## Bi<sub>5</sub>Au<sub>3</sub>Sb (10-10) (P31m, #157), 17.6 Å slab
vdW-DF-cx results
remark: doubtful: it includes the strain energy of another functional's geometry
surface energy: 0.72 J/m2

## Al<sub>12</sub>V (001) (Im-3, #204), 7.5 Å slab
LDA results
spin polarisation near the Fermi level: 2.25 %
largest spin moment on one atom: 0.865 μB

## Cr<sub>5</sub>MgTe<sub>6</sub>Se<sub>2</sub> (R3m, #160)
GGA-PBEsol results
spin polarisation near the Fermi level: 91.52 %
largest spin moment on one atom: 3.542 μB
energy of mixing from MgCr5Te8 and MgCr5Se8 in the F-43m structure: 10.46 meV/atom

## zinc metasilicate (Ibam, #72), substitutional tin impurity at the silicon site, 1/12 substitution
AM05 results
calculated widest gap near the Fermi level: 3.175 eV
calculated gap between filled and empty levels: 3.175 eV

## TaNb<sub>2</sub>VC<sub>4</sub> (P4/mmm, #123), substitutional hafnium impurity at the niobium site, 1/8 substitution
r²SCAN results
lattice constant a: 4.423 Å
lattice constant c: 4.423 Å
mean distance from the doped site to its 6 nearest neighbours: 2.230 Å
change in volume per atom: 0.713 %

## Sn<sub>2</sub>Y<sub>3</sub>Ge<sub>2</sub> (Cmcm, #63)
LDA results
remark: doubtful: it includes the strain energy of another functional's geometry
energy of formation: -0.84 eV/atom

## ordered Sn<sub>0.6</sub>Ge<sub>0.4</sub> (Imm2, #44)
HSE results
calculated band gap: 0.00 eV

## vanadyl molybdate (P4/n, #85), substitutional fluorine impurity at the oxygen site (1-fold site), x_F = 5%
r2SCAN+D3(BJ) results
net spin moment of the cell: 5 μB
largest spin moment on one atom: 1.485 μB

## Mg2MoPd9 (P4/mmm), Cd substituting for Mg, 1 in 8
r²SCAN results
lattice constant a: 3.908 Å
lattice constant c: 11.90 Å
mean distance from the doped site to its 12 nearest neighbours: 2.822 Å
change in volume per atom: 0.409 %

## RhMg<sub>2</sub> (P-62m, #189), substitutional indium impurity at the magnesium site (12-fold site), 1/18 substitution
rVV10 results
density of states within about 0.4 eV of the Fermi level: 0.359 states/eV per atom

## SnAuSbTe<sub>3</sub> (010) (P2<sub>1</sub>/m, #11), 4.3 Å slab
mTASK results
electron affinity: 3.41 eV

## Sn<sub>2</sub>NbS<sub>6</sub> (C2/m, #12), nanosheet, 2-layer-thick film
SOGGA results
density of states within about 0.2 eV of the Fermi level: 0.217 states/eV per atom